Calculated properties

When randomly distributed substitutional Ir on Rh sites in Rh (space group Fm-3m, cubic) (N_defects/N_sites = 25.0/100) is calculated with LDA on PBEsol geometries, the electronic density of states at the Fermi energy, N(EF) is 1.1 states/(eV atom). We ran r2SCAN on PBEsol geometries on antisite disorder in LuSi (space group Cmcm) (long-range order parameter 0.75, where 1 is ordered and 0 random) (remark: the lattice partly rebuilt itself on relaxing; a cell changed shape, which a film might not allow; not fully relaxed) and found that its electronic density of states at the Fermi energy, N(EF) is 0.49 states/(eV atom) and its E − E_perfect per atom is 0.298 eV atom⁻¹.